{"formula": "titanium tin carbide MAX phase", "xc": "revPBE+D3", "lattice constant a [Å]": 3.114, "lattice constant c [Å]": 13.551, "expt.": "a = 3.163, c = 13.679 Å (211 MAX phase)"}